DFT results

first transition state (TS1) along the pathway by which HF breaks the Hf–O bond of Hf(OH)3-OHf(OH)3 (a cluster representing HfO2) in water, 3 further explicit waters, etchant at 1 mol/L, a path on which the metal first binds the new group; at this point: Hf-F forms by ωB97M-V/SMD//B3LYP-D4 → Wiberg bond order (WBO) of the hafnium–oxygen bond to the leaving group 0.52, central Hf atomic charge (IAO) 1.79 e, leaving-oxygen IAO charge -0.81 e, Wiberg index for the partially formed Hf-F bond 0.09
the first transition state in the aqueous cleavage of the Hf-O bond of Hf(OH)3-OTi(OH)3 (a cluster model of doped or mixed HfO2) by H2O2 (keeping its O-O bond), 3 further explicit waters, etchant at 1 mol/L, a path on which the metal first binds the new group; at this point: Hf-O forms and 2 H transfers by ωB97M-V/SMD//B3LYP-D4 → Wiberg bond order (WBO) of the hafnium–oxygen bond to the leaving group 0.68, central Hf atomic charge (IAO) 1.76 e, leaving-oxygen IAO charge -0.76 e
third transition state in the aqueous cleavage of the Hf-O bond of Hf(OH)3-OTi(OH)3 (a cluster model of doped or mixed HfO2) by H2O2 (keeping its O-O bond), 3 further explicit waters, etchant at 1 mol/L, a path on which the metal first binds the new group; at this point: Hf-O breaks by ωB97M-V/SMD//B3LYP-D4 → Wiberg bond order (WBO) of the hafnium–oxygen bond to the leaving group 0.07, central Hf atomic charge (IAO) 1.79 e, leaving-oxygen IAO charge -0.82 e
the second intermediate in the aqueous cleavage of the Hf-O bond of Hf(OH)3-OHf(OH)3 (a cluster model of HfO2) by HF2⁻, 2 further explicit waters, etchant at 1 mol/L, a path on which the metal first binds the new group; at this point: with the bond whole and a new group other than water on the metal by ωB97M-V/SMD//B3LYP-D4 → Wiberg bond order (WBO) of the hafnium–oxygen bond to the leaving group 0.50, central Hf atomic charge (IAO) 1.86 e, leaving-oxygen IAO charge -0.82 e, Hf–F Wiberg index for the newly created bond 0.67
first intermediate in the aqueous cleavage of the Hf-O bond of Hf(OH)3-OHf(OH)3 (a cluster model of HfO2) by oxalic acid, 3 further explicit waters, etchant at 1 mol/L, a path on which the metal first binds the new group; at this point: with the bond whole and a new group other than water on the metal by ωB97M-V/SMD//B3LYP-D4 → Wiberg bond order (WBO) of the hafnium–oxygen bond to the leaving group 0.45, central Hf atomic charge (IAO) 1.75 e, leaving-oxygen IAO charge -0.81 e
first intermediate in the aqueous cleavage of the Hf-O bond of Hf(OH)3-OZr(OH)3 (a cluster model of doped or mixed HfO2) by H2O2 (keeping its O-O bond), 3 further explicit waters, etchant at 1 mol/L, a path on which the metal first binds the new group; at this point: with the bond whole and a new group other than water on the metal by ωB97M-V/SMD//B3LYP-D4 → Wiberg bond order (WBO) of the hafnium–oxygen bond to the leaving group 0.51, central Hf atomic charge (IAO) 1.73 e, leaving-oxygen IAO charge -0.83 e
intermediate in the aqueous cleavage of the Hf-O bond of Hf(OH)3-OHf(OH)3 (a cluster model of HfO2) by HF2⁻ with NH4⁺, 3 further explicit waters, etchant at 1 mol/L, its parts already together, a path on which the metal first binds the new group; at this point: with the bond whole and a new group other than water on the metal by ωB97M-V/SMD//B3LYP-D4 → Wiberg bond order (WBO) of the hafnium–oxygen bond to the leaving group 0.45, central Hf atomic charge (IAO) 1.75 e, leaving-oxygen IAO charge -0.82 e, Hf–F Wiberg index for the newly created bond 0.61
fourth transition state in the aqueous cleavage of the Hf-O bond of Hf(OH)3-OHf(OH)3 (a cluster model of HfO2) by H2O2 (keeping its O-O bond), 3 further explicit waters, etchant at 1 mol/L, a path on which the metal first binds the new group; at this point: 2 H transfers by ωB97M-V/SMD//B3LYP-D4 → Wiberg bond order (WBO) of the hafnium–oxygen bond to the leaving group 0.27, central Hf atomic charge (IAO) 1.68 e, leaving-oxygen IAO charge -0.75 e
third transition state in the aqueous cleavage of the Hf-O bond of Hf(OH)3-OTi(OH)3 (a cluster model of doped or mixed HfO2) by F⁻, 3 further explicit waters, etchant at 1 mol/L, a path on which the metal first binds the new group; at this point: Hf-O breaks by ωB97M-V/SMD//B3LYP-D4 → Wiberg bond order (WBO) of the hafnium–oxygen bond to the leaving group 0.05, central Hf atomic charge (IAO) 1.81 e, leaving-oxygen IAO charge -0.81 e
third intermediate in the aqueous cleavage of the Hf-O bond of Hf(OH)3-OHf(OH)3 (a cluster model of HfO2) by HF2⁻, no further explicit waters, etchant at 1 mol/L, a path on which the metal first binds the new group; at this point: with the bond whole and a new group other than water on the metal by ωB97M-V/SMD//B3LYP-D4 (remark: a structure keeps a stray imaginary mode) → Wiberg bond order (WBO) of the hafnium–oxygen bond to the leaving group 0.48, central Hf atomic charge (IAO) 1.86 e, leaving-oxygen IAO charge -0.82 e
second intermediate in the aqueous cleavage of the Hf-O bond of Hf(OH)3-OSi(OH)3 (a cluster model of a silicate of Hf) by HCl, 3 further explicit waters, etchant at 1 mol/L, its parts already together, a path on which the metal first binds the new group; at this point: with the bond whole and a new group other than water on the metal by ωB97M-V/SMD//B3LYP-D4 → Wiberg bond order (WBO) of the hafnium–oxygen bond to the leaving group 0.29, central Hf atomic charge (IAO) 1.61 e, leaving-oxygen IAO charge -0.86 e, Hf–Cl Wiberg index for the newly created bond 0.63
the second transition state in the aqueous cleavage of the Hf-O bond of HfF3-OSi(OH)3 (a cluster model of a silicate of Hf) by HCl, 3 further explicit waters, etchant at 1 mol/L, its parts already together, a path on which the metal first binds the new group; at this point: Hf-O breaks by ωB97M-V/SMD//B3LYP-D4 → Wiberg bond order (WBO) of the hafnium–oxygen bond to the leaving group 0.11, central Hf atomic charge (IAO) 1.77 e, leaving-oxygen IAO charge -0.88 e
first transition state in the aqueous cleavage of the Hf-O bond of Hf(OH)3-OZr(OH)3 (a cluster model of doped or mixed HfO2) by HF with H3O⁺, 3 further explicit waters, etchant at 1 mol/L, its parts already together, a path on which the metal first binds the new group; at this point: Hf-F forms by ωB97M-V/SMD//B3LYP-D4 → Wiberg bond order (WBO) of the hafnium–oxygen bond to the leaving group 0.95, central Hf atomic charge (IAO) 1.80 e, leaving-oxygen IAO charge -0.80 e, Wiberg index for the partially formed Hf-F bond 0.10
first intermediate in H3PO4-induced Hf–O bond rupture in water for a Hf(OH)2F–OHf(OH)3 cluster representing HfO2, 3 further explicit waters, etchant at 1 mol/L, a path on which the metal first binds the new group; at this point: with the bond whole and a new group other than water on the metal by ωB97M-V/SMD//B3LYP-D4 → Wiberg bond order (WBO) of the hafnium–oxygen bond to the leaving group 0.53, central Hf atomic charge (IAO) 1.81 e, leaving-oxygen IAO charge -0.79 e